Simulation summary

When N on O's site next to Ta on Hf's site in monoclinic HfO2 (P21/c) (charge +1, spin 1/2, on the O site with 3 Hf at a mean 2.08 Å, about C1 symmetry, nucleus: O with 1 Ta at 1.94 Å and 2 Hf at 2.14 to 2.22 Å, 2.66 Å from the atom with the most spin) is calculated with r2SCAN on HSE06 geometries (remark: this charge is never the stable one; in a test radical the isotropic part was over 25% off the all-electron value), the isotropic hyperfine parameter a for ¹⁷O is -17.8 MHz and the anisotropic ¹⁷O hyperfine coupling constant b (A∥ = a + 2b) is -10.9 MHz.